DFT results

With PBEsol, we obtain for the solute Ga on the (100) surface of copper (Cu) (No. 225) (unreconstructed vicinal (9 -1 1) surface, steps along [011], terrace width 11.4 Å, one Ga per 7.6 Å of step length, Ga substituting for a surface-layer Cu atom at the foot of the step) (remark: converged only to about 0.04 eV) a ΔΦ relative to the clean surface of 0.00 eV.

Calculations on the solute Mn on the (111) surface of elemental rhodium (Rh) (No. 225) (Mn adatom in a terrace hcp hollow of the unreconstructed stepped (332) surface, 12.3 Å terraces separated by close-packed B steps with triangular microfacets, one adatom per 8.0 Å of step) with PBEsol (remark: converged only to about 0.04 eV) yield a ΔΦ relative to the clean surface of -0.46 eV.